{"compound": "CaPtZn3", "space_group": "Cmcm, orthorhombic", "system": "(110) facet, 15.4 Å thick film", "method": "r²SCAN", "surface energy [J/m²]": 1.03}
{"compound": "SrYZn2Ga2", "space_group": "P-3m1, trigonal", "system": "(11-20) facet, 8.9 Å thick film", "method": "HSE", "remark": "doubtful: it includes the strain energy of another functional's geometry", "surface energy [J/m²]": 1.17}